Q: What does HSE06 give for the (010) surface of Cu2CdGeSe3S (Cm) (ending in CuSe over CdGeSeS, from the bulk band edges)?
A: The electron affinity is 4.84 eV.

Task: estimate the HSE06 result for the (001) surface of Y4N2Te3 (P21/c) (ending in Te over 2 Te, from the bulk band edges).
Answer: electron affinity 3.28 eV

Task: estimate the HSE06 result for a CdSiAsP(110) slab (I212121) (outermost layer As, subsurface CdSi, from the bulk band edges).
Answer: electron affinity 3.70 eV

Q: What does r2SCAN give for a Cs2In2(Te4O10)(TeO3)2(012) slab (P-1) (outermost layer O, subsurface a half-occupied layer of Te and Cs, from the bulk band edges)?
A: The electron affinity is 2.53 eV.

Q: What does r2SCAN give for a chalcopyrite MgSnP2(110) slab (outermost layer MgSnP2, subsurface MgSnP2, from the bulk band edges)?
A: The electron affinity is 3.85 eV.

Q: What does HSE06 give for the (0001) surface of CsTbS2 (R-3m) (ending in half a plane of Cs over S, from the bulk band edges) (remark: 4f levels left out)?
A: The electron affinity is -0.69 eV.

Task: estimate the r²SCAN+rVV10 result for a Cs2PdI2Br4(101) slab (I4/mmm) (outermost layer I, subsurface I, from the bulk band edges).
Answer: electron affinity 5.45 eV

Task: estimate the HSE06 result for a cubic CaTiO3(100) slab (Pm-3m) (outermost layer CaO, subsurface TiO2, from the bulk band edges).
Answer: electron affinity 1.88 eV

Q: What does r²SCAN+rVV10 give for a Ba8Bi4OF2(101) slab (I4/mmm) (outermost layer BaO, subsurface Ba, from the bulk band edges)?
A: The electron affinity is 1.81 eV.

Q: What does r²SCAN+rVV10 give for the (010) surface of RbHgSbSe3 (P21/c) (ending in half a plane of Sb over 2 Se, from the bulk band edges)?
A: The electron affinity is 4.31 eV.

Q: What does HSE06 give for a Ba2Ag2NiO2Se2(103) slab (I4/mmm) (outermost layer a half-occupied layer of OSe2, subsurface BaAg, from the bulk band edges)?
A: The electron affinity is 3.52 eV.

Task: estimate the r²SCAN+rVV10 result for the (130) surface of Ba2ZnSb2 (Ibam) (ending in Ba over Sb and BaSb, from the bulk band edges).
Answer: electron affinity 2.24 eV

Task: estimate the r2SCAN result for a Li3Sr2NbN4(001) slab (Pnnm) (outermost layer 2 Li (out of Li2SrN2), subsurface SrN2 (out of Li2SrN2) and Li2Sr2Nb2N4, from the bulk band edges).
Answer: electron affinity 0.42 eV

Task: estimate the r²SCAN+rVV10 result for the (103) surface of Cu2InAlTe4 (I-42m) (ending in half a plane of Cu over Te, from the bulk band edges).
Answer: electron affinity 4.13 eV

Task: estimate the r²SCAN+U result for a Ba4CoNbO8(111) slab (Cmmm) (outermost layer O, subsurface 2 Ba, from the bulk band edges).
Answer: electron affinity 1.90 eV

Task: estimate the r²SCAN+U result for a Fe10O11(010) slab (P-1) (outermost layer O, subsurface Fe and O, from the bulk band edges).
Answer: electron affinity 3.71 eV